Simulation summary

4H-SiC, H_{i}-N_{i} complex, polytype 4H, total charge Q = +1, local symmetry Cs
functional: HSE06 at r²SCAN's lattice
H-C bond distance at the defect site: 1.094 Å
N-C bond distance at the defect site: 1.345 Å